| compound | case | functional | remark | share of the conduction band edge on V [%] | spin splitting of the conduction band edge (minority minus majority) [eV] |
|---|---|---|---|---|---|
| HfS2 (P-3m1) with V on 4.17% of the Hf sites (6.2×10²⁰ cm⁻³) | bulk layered crystal, periodic array of neutral dopants, at the undoped r2SCAN+rVV10 lattice, no spin-orbit coupling | TASK on r²SCAN+rVV10 geometries | not checked against measurements | 13 | -0.098 |